Calculated properties

thermal ALD of MoSi2 on Mo/Si-terminated tetragonal MoSi2(110) from Mo((CH3)3CN)2(N(CH3)2)2, then SiHCl3, then H2 (doses: 10 Pa for 2 s then 100 Pa for 10 s then 100 Pa for 10 s, with 5 s purges) was studied in a mean-field microkinetic model on r2SCAN+rVV10//rev-vdW-DF2 (worse than guessing on published processes) (remark: this model missed its lab check; growth from the precursor alone may be false; the model has no sink for the precursor's carbon, so any that stays limits growth; some by-products' volatility is assumed; saturation is unsure, as dense layers rebuild the surface; no growth of MoSi2, with solid Si3N4 favoured; that may be false, as this functional puts deposition too far uphill), where its net Mo deposition per ALD cycle at 100 °C equals 0.00 atoms/nm², its net Si deposition per ALD cycle at 100 °C equals 0.00 atoms/nm², its net Mo deposition per ALD cycle at 200 °C equals 0.00 atoms/nm², its net Si deposition per ALD cycle at 200 °C equals 0.0073 atoms/nm², its net Mo deposition per ALD cycle at 300 °C equals 0.00 atoms/nm² and its net Si deposition per ALD cycle at 300 °C equals 0.00 atoms/nm².

Within a mean-field microkinetic model on optB88-vdW//rev-vdW-DF2 (worse than guessing on published processes), thermal ALD growth of Mo on the Mo(321) surface by alternating pulses of CpMo(η3-allyl)(CO)2 and O₃ (doses: 10 Pa for 2 s then 100 Pa for 10 s, with 5 s purges) (remark: this model missed its lab check; the growth of metal is probably false, as such processes give oxides; every site acts as a step edge in the model; the precursor already loosens a ligand as it lands; the model has no sink for the precursor's carbon, so any that stays limits growth; saturation is unsure, as dense layers rebuild the surface; self-limited growth, with solid MoO2 favoured; not yet steady) is found to have a net Mo deposition per ALD cycle at 200 °C of 1.7 atoms/nm².